First-principles data

Q: What does scalar-relativistic LDA give for an isolated pair of neutral Al and Mo atoms (lowest electronic state found, relative to the separate atoms) (remark: not checked against measurements)?
A: The interaction energy ΔE_int at 1.8 Å is 1.304 eV, the interaction energy ΔE_int at 2 Å is -0.551 eV, the interaction energy ΔE_int at 2.2 Å is -1.586 eV and the interaction energy ΔE_int at 2.4 Å is -1.860 eV.

Q: What does scalar-relativistic LDA give for an isolated pair of neutral O and Mg atoms (lowest electronic state found, relative to the separate atoms) (remark: not checked against measurements)?
A: The interaction energy ΔE_int at 0.3 Å is 1015.9 eV, the interaction energy ΔE_int at 0.35 Å is 700.2 eV, the interaction energy ΔE_int at 0.4 Å is 491.2 eV, the interaction energy ΔE_int at 0.45 Å is 350.8 eV, the interaction energy ΔE_int at 0.5 Å is 255.2 eV and the interaction energy ΔE_int at 0.6 Å is 142.6 eV.

Task: estimate the scalar-relativistic MP2 result for the S–Fe pair (neutral atoms, isolated) (lowest electronic state found, relative to the separate atoms) (remark: not checked against measurements).
Answer: interaction energy ΔE_int at 0.5 Å 821.4 eV, interaction energy ΔE_int at 0.6 Å 476.0 eV, interaction energy ΔE_int at 0.7 Å 277.6 eV, interaction energy ΔE_int at 0.8 Å 156.1 eV, interaction energy ΔE_int at 0.9 Å 89.70 eV and interaction energy ΔE_int at 1 Å 52.87 eV

Task: estimate the scalar-relativistic ωB97M-V result for the As–Pt pair (neutral atoms, isolated) (lowest electronic state found, relative to the separate atoms) (remark: not checked against measurements).
Answer: interaction energy ΔE_int at 0.35 Å 8835.0 eV, interaction energy ΔE_int at 0.4 Å 6057.0 eV, interaction energy ΔE_int at 0.45 Å 4276.8 eV, interaction energy ΔE_int at 0.5 Å 3059.0 eV, interaction energy ΔE_int at 0.6 Å 1600.4 eV and interaction energy ΔE_int at 0.7 Å 895.7 eV

Task: estimate the scalar-relativistic CCSD(T) result for the Fe–Ir pair (neutral atoms, isolated) (lowest electronic state found, relative to the separate atoms) (remark: not checked against measurements).
Answer: interaction energy ΔE_int at 0.3 Å 10923.8 eV, interaction energy ΔE_int at 0.35 Å 7225.9 eV and interaction energy ΔE_int at 0.9 Å 235.2 eV

Q: What does scalar-relativistic Hartree-Fock give for the Mg–La pair (neutral atoms, isolated) (lowest electronic state found, relative to the separate atoms) (remark: not checked against measurements)?
A: The interaction energy ΔE_int at 0.6 Å is 740.3 eV, the interaction energy ΔE_int at 0.7 Å is 450.6 eV, the interaction energy ΔE_int at 0.8 Å is 280.0 eV, the interaction energy ΔE_int at 0.9 Å is 182.6 eV, the interaction energy ΔE_int at 1 Å is 125.8 eV and the interaction energy ΔE_int at 1.1 Å is 90.40 eV.

Q: What does scalar-relativistic Hartree-Fock give for the Si–Tl pair (neutral atoms, isolated) (lowest electronic state found, relative to the separate atoms) (remark: not checked against measurements; lacks spin-orbit coupling, which matters here)?
A: The interaction energy ΔE_int at 1 Å is 139.2 eV, the interaction energy ΔE_int at 1.1 Å is 89.49 eV, the interaction energy ΔE_int at 1.2 Å is 58.80 eV, the interaction energy ΔE_int at 1.3 Å is 39.30 eV, the interaction energy ΔE_int at 1.4 Å is 26.55 eV and the interaction energy ΔE_int at 1.5 Å is 18.01 eV.

Task: estimate the scalar-relativistic r²SCAN result for an isolated pair of neutral Ag and Os atoms (lowest electronic state found, relative to the separate atoms) (remark: not checked against measurements; lacks spin-orbit coupling, which matters here).
Answer: interaction energy ΔE_int at 1.8 Å 6.332 eV, interaction energy ΔE_int at 2 Å 1.385 eV, interaction energy ΔE_int at 2.2 Å -0.696 eV and interaction energy ΔE_int at 2.4 Å -1.418 eV